{"formula": "splitting of SiH₃SiH₂SiH₂* into SiH₃SiH₂* + SiH₂* on the mixed nickel/silicon-terminated NiSi(111) surface", "xc": "harmonic transition-state theory on optB88-vdW//rev-vdW-DF2", "remark": "the same calculation in rev-vdW-DF2 missed its lab check on barriers; the surface itself rearranges", "log10 of the forward rate constant in s⁻¹ at 200 °C": 6.1, "log10 of the forward rate constant in s⁻¹ at 300 °C": 7.1, "log10 of the forward rate constant in s⁻¹ at 400 °C": 7.8, "log10 of the reverse rate constant in s⁻¹ at 300 °C, per site at unit coverages": 0.9}
{"formula": "reaction Hf(N(CH3)2)4* → Hf(CH3NCH2)(N(CH3)2)3* + H* on Hf/N-terminated HfN(100)", "xc": "harmonic transition-state theory on RPBE//rev-vdW-DF2", "remark": "the program warned about an electronic state; the barrier may be too low, as DFT didn't follow the whole path", "log10 of the forward rate constant in s⁻¹ at 200 °C": 8.9, "log10 of the forward rate constant in s⁻¹ at 300 °C": 9.5, "log10 of the forward rate constant in s⁻¹ at 400 °C": 9.9, "log10 of the reverse rate constant in s⁻¹ at 300 °C, per site at unit coverages": 2.2, "log10 γ at 300 °C, γ = reaction probability per gas-surface collision": -13.2}
{"formula": "the reaction Rh(MeCp)* + O* → Rh(cyclo[C(CH2)CHCHCHCH])* + OH* on Rh(111)", "xc": "harmonic transition-state theory on rev-vdW-DF2", "remark": "this method missed its lab check on barriers; the barrier may be too low, as DFT didn't follow the whole path", "200 °C forward rate constant per site at unit coverages, log10(k/s⁻¹)": 2.1, "300 °C forward rate constant per site at unit coverages, log10(k/s⁻¹)": 3.8, "400 °C forward rate constant per site at unit coverages, log10(k/s⁻¹)": 5.1, "log10 of the reverse rate constant in s⁻¹ at 300 °C, per site at unit coverages": 4.8}
{"formula": "reaction Ti(cyclo[CCHCHCHCH])(CH3)2(Cp)* → Ti(CH3)2(Cp)* + cyclo[CCHCHCHCH]* on Si-terminated C54-TiSi2(111)", "xc": "harmonic transition-state theory on RPBE//rev-vdW-DF2", "remark": "the path may rise further; only an estimate, as no saddle converged", "log10 of the forward rate constant in s⁻¹ at 200 °C": 1.8, "log10 of the forward rate constant in s⁻¹ at 300 °C": 3.7, "log10 of the forward rate constant in s⁻¹ at 400 °C": 5.1}
{"formula": "the reaction Ta(CH3O)3(NH)* → Ta(CH3O)3* + NH* on N-terminated ε-TaN(10-11)", "xc": "harmonic transition-state theory on rev-vdW-DF2", "remark": "this method missed its lab check on barriers; the saddle has no imaginary mode on a rigid slab", "log10 of the forward rate constant in s⁻¹ at 200 °C": 7.6, "log10 of the forward rate constant in s⁻¹ at 300 °C": 8.6, "log10 of the forward rate constant in s⁻¹ at 400 °C": 9.4, "log10 of the reverse rate constant in s⁻¹ at 300 °C, per site at unit coverages": 7.4}
{"formula": "*CHCHCCCH₂CHC → *CCHCH₂CCCHC + *H over Ir(111)", "xc": "harmonic transition-state theory on RPBE//rev-vdW-DF2", "log10 of the forward rate constant in s⁻¹ at 200 °C": 5.1, "log10 of the forward rate constant in s⁻¹ at 300 °C": 6.5, "log10 of the forward rate constant in s⁻¹ at 400 °C": 7.6, "log10 of the reverse rate constant in s⁻¹ at 300 °C, per site at unit coverages": 8.0}
{"formula": "the reaction SiHCl2* → SiCl2* + H* on Mo(110)", "xc": "harmonic transition-state theory on rev-vdW-DF2", "remark": "this method missed its lab check on barriers; further bonds break past the saddle", "log10 of the forward rate constant in s⁻¹ at 200 °C": 12.6, "log10 of the forward rate constant in s⁻¹ at 300 °C": 12.8, "log10 of the forward rate constant in s⁻¹ at 400 °C": 12.9, "log10 of the reverse rate constant in s⁻¹ at 300 °C, per site at unit coverages": 10.5}
{"formula": "*CH₃CH → *CH₂CH + *H over Cu(111)", "xc": "harmonic transition-state theory on r2SCAN+rVV10//rev-vdW-DF2", "remark": "the same calculation in rev-vdW-DF2 missed its lab check on barriers", "log10 of the forward rate constant in s⁻¹ at 200 °C": 6.0, "log10 of the forward rate constant in s⁻¹ at 300 °C": 7.1, "log10 of the forward rate constant in s⁻¹ at 400 °C": 7.9, "log10 of the reverse rate constant in s⁻¹ at 300 °C, per site at unit coverages": 6.4}
{"formula": "dissociation of adsorbed cyclo[C(C(CH)(CH₂))CCHC(CH₂)CHCH] into cyclo[C(C(C)(CH₂))CCHC(CH₂)CHCH]* and H* on Ru(101̄5)", "xc": "harmonic transition-state theory on RPBE//rev-vdW-DF2", "log10 of the forward rate constant in s⁻¹ at 200 °C": 4.7, "log10 of the forward rate constant in s⁻¹ at 300 °C": 6.3, "log10 of the forward rate constant in s⁻¹ at 400 °C": 7.4, "log10 of the reverse rate constant in s⁻¹ at 300 °C, per site at unit coverages": 3.0}
{"formula": "Al(Me-amd)Cl₂(ads) → AlCl₂(ads) + Me-amd(ads) on Al₃Sc(111) (Al/Sc-terminated)", "case": "Me-amd: N,N'-dimethylacetamidinate", "xc": "harmonic transition-state theory on optB88-vdW//rev-vdW-DF2", "remark": "the same calculation in rev-vdW-DF2 missed its lab check on barriers; a pose with a barely broken bond is lower", "log10 of the forward rate constant in s⁻¹ at 200 °C": 8.4, "log10 of the forward rate constant in s⁻¹ at 300 °C": 9.0, "log10 of the forward rate constant in s⁻¹ at 400 °C": 9.5}
{"formula": "Mo(NH)F₂* → MoF₂* + NH* on the Mo/N-terminated β-Mo₂N(001) surface", "xc": "harmonic transition-state theory on r2SCAN+rVV10//rev-vdW-DF2", "remark": "the same calculation in rev-vdW-DF2 missed its lab check on barriers", "log10 of the forward rate constant in s⁻¹ at 200 °C": 0.1, "log10 of the forward rate constant in s⁻¹ at 300 °C": 2.5, "log10 of the forward rate constant in s⁻¹ at 400 °C": 4.1, "log10 of the reverse rate constant in s⁻¹ at 300 °C, per site at unit coverages": 4.9}
{"formula": "dissociation of adsorbed SiClI₂ into SiClI* and I* on Si-terminated t-WSi₂(112) (tetragonal)", "xc": "harmonic transition-state theory on rev-vdW-DF2", "remark": "this method missed its lab check on barriers", "log10 of the forward rate constant in s⁻¹ at 200 °C": 12.6, "log10 of the forward rate constant in s⁻¹ at 300 °C": 12.5, "log10 of the forward rate constant in s⁻¹ at 400 °C": 12.5, "log10 of the reverse rate constant in s⁻¹ at 300 °C, per site at unit coverages": 8.0}
{"formula": "the reaction SiH2F2* → SiH2F* + F* on Si-terminated NiSi2(111)", "xc": "harmonic transition-state theory on RPBE//rev-vdW-DF2", "log10 of the forward rate constant in s⁻¹ at 200 °C": -0.8, "log10 of the forward rate constant in s⁻¹ at 300 °C": 1.3, "log10 of the forward rate constant in s⁻¹ at 400 °C": 2.8, "log10 of the reverse rate constant in s⁻¹ at 300 °C, per site at unit coverages": -2.0, "log10 γ at 300 °C, γ = reaction probability per gas-surface collision": -14.8}
{"formula": "reaction SiN(CH3)2* → N(CH3)2* + Si* on Si-terminated HfSi(210) (axes b < c < a)", "xc": "harmonic transition-state theory on r2SCAN+rVV10//rev-vdW-DF2", "remark": "the same calculation in rev-vdW-DF2 missed its lab check on barriers", "log10 of the forward rate constant in s⁻¹ at 200 °C": 4.1, "log10 of the forward rate constant in s⁻¹ at 300 °C": 5.8, "log10 of the forward rate constant in s⁻¹ at 400 °C": 7.0, "log10 of the reverse rate constant in s⁻¹ at 300 °C, per site at unit coverages": 6.8}
{"formula": "the reaction HCN* → CN* + H* on Mo/Si-terminated tetragonal MoSi2(110)", "xc": "harmonic transition-state theory on rev-vdW-DF2", "remark": "this method missed its lab check on barriers; a much lower path may exist", "log10 of the forward rate constant in s⁻¹ at 200 °C": -1.4, "log10 of the forward rate constant in s⁻¹ at 300 °C": 1.4, "log10 of the forward rate constant in s⁻¹ at 400 °C": 3.3, "log10 of the reverse rate constant in s⁻¹ at 300 °C, per site at unit coverages": 7.0, "log10 γ at 300 °C, γ = reaction probability per gas-surface collision": 0.0}
{"formula": "*CHCHCHCHC → *CHCHCCHC + *H over Co(0001)", "xc": "harmonic transition-state theory on r2SCAN+rVV10//rev-vdW-DF2", "remark": "the same calculation in rev-vdW-DF2 missed its lab check on barriers; its magnetic state may differ from rev-vdW-DF2's", "log10 of the forward rate constant in s⁻¹ at 200 °C": 7.5, "log10 of the forward rate constant in s⁻¹ at 300 °C": 8.5, "log10 of the forward rate constant in s⁻¹ at 400 °C": 9.2, "log10 of the reverse rate constant in s⁻¹ at 300 °C, per site at unit coverages": 8.5}
{"formula": "elementary step *NO → *N + *O on the Si-terminated (111) surface of CoSi₂", "xc": "harmonic transition-state theory on optB88-vdW//rev-vdW-DF2", "remark": "the same calculation in rev-vdW-DF2 missed its lab check on barriers", "log10 of the forward rate constant in s⁻¹ at 200 °C": 8.5, "log10 of the forward rate constant in s⁻¹ at 300 °C": 9.3, "log10 of the forward rate constant in s⁻¹ at 400 °C": 9.9}
{"formula": "reaction AlH(iPr-amd)* → Al(iPr-amd)* + H* on Al-terminated θ-CuAl2(001)", "case": "iPr-amd: N,N'-diisopropylacetamidinate", "xc": "harmonic transition-state theory on rev-vdW-DF2", "remark": "this method missed its lab check on barriers", "log10 of the forward rate constant in s⁻¹ at 200 °C": 8.7, "log10 of the forward rate constant in s⁻¹ at 300 °C": 9.9, "log10 of the forward rate constant in s⁻¹ at 400 °C": 10.7, "log10 of the reverse rate constant in s⁻¹ at 300 °C, per site at unit coverages": 12.5}
{"formula": "reaction Al(N(CH3)2)* + H* → Al* + HN(CH3)2* on Al-terminated γ-TiAl(110)", "xc": "harmonic transition-state theory on RPBE//rev-vdW-DF2", "200 °C forward rate constant per site at unit coverages, log10(k/s⁻¹)": -2.1, "300 °C forward rate constant per site at unit coverages, log10(k/s⁻¹)": 0.8, "400 °C forward rate constant per site at unit coverages, log10(k/s⁻¹)": 2.8, "log10 of the reverse rate constant in s⁻¹ at 300 °C, per site at unit coverages": 6.4}
{"formula": "the reaction SiHOCH(CH2N(CH3)2)(CH3)* → SiOCH(CH2N(CH3)2)(CH3)* + H* on Ni-terminated δ-Ni2Si(100) (axes b < a < c)", "xc": "harmonic transition-state theory on rev-vdW-DF2", "remark": "this method missed its lab check on barriers; no saddle, as the path falls straight to the products", "log10 of the forward rate constant in s⁻¹ at 200 °C": 10.9, "log10 of the forward rate constant in s⁻¹ at 300 °C": 11.3, "log10 of the forward rate constant in s⁻¹ at 400 °C": 11.6, "log10 of the reverse rate constant in s⁻¹ at 300 °C, per site at unit coverages": 10.3}
{"formula": "the reaction CH2CH* → CH2* + CH* on Al-terminated RuAl(100)", "xc": "harmonic transition-state theory on rev-vdW-DF2", "remark": "this method missed its lab check on barriers", "log10 of the forward rate constant in s⁻¹ at 200 °C": -8.1, "log10 of the forward rate constant in s⁻¹ at 300 °C": -4.6, "log10 of the forward rate constant in s⁻¹ at 400 °C": -2.2, "log10 of the reverse rate constant in s⁻¹ at 300 °C, per site at unit coverages": 1.5}
{"formula": "the reaction HCHO* → HCO* + H* on Al/Co-terminated CoAl(110)", "xc": "harmonic transition-state theory on r2SCAN+rVV10//rev-vdW-DF2", "remark": "the same calculation in rev-vdW-DF2 missed its lab check on barriers; the slab's lower magnetic state isn't used", "log10 of the forward rate constant in s⁻¹ at 200 °C": 13.0, "log10 of the forward rate constant in s⁻¹ at 300 °C": 13.1, "log10 of the forward rate constant in s⁻¹ at 400 °C": 13.1, "log10 of the reverse rate constant in s⁻¹ at 300 °C, per site at unit coverages": 7.6, "log10 γ at 300 °C, γ = reaction probability per gas-surface collision": 0.0}
{"formula": "acetylacetonate transfer from adsorbed Al(CH₃CH(CH₂)CH₃)(acac) to the Al/Rh-terminated RhAl(110) surface leaving adsorbed Al(CH₃CH(CH₂)CH₃)", "case": "acac: acetylacetonate", "xc": "harmonic transition-state theory on optB88-vdW//rev-vdW-DF2", "remark": "the same calculation in rev-vdW-DF2 missed its lab check on barriers; no saddle was found on the path", "log10 of the forward rate constant in s⁻¹ at 200 °C": -0.3, "log10 of the forward rate constant in s⁻¹ at 300 °C": 2.3, "log10 of the forward rate constant in s⁻¹ at 400 °C": 4.2, "log10 of the reverse rate constant in s⁻¹ at 300 °C, per site at unit coverages": 9.4}
{"formula": "TiNI₃* dissociation to TiNI₂* + I* on the TiN(100) surface exposing both N and Ti", "xc": "harmonic transition-state theory on rev-vdW-DF2", "remark": "this method missed its lab check on barriers", "log10 of the forward rate constant in s⁻¹ at 200 °C": 9.1, "log10 of the forward rate constant in s⁻¹ at 300 °C": 9.7, "log10 of the forward rate constant in s⁻¹ at 400 °C": 10.1, "log10 of the reverse rate constant in s⁻¹ at 300 °C, per site at unit coverages": 10.1}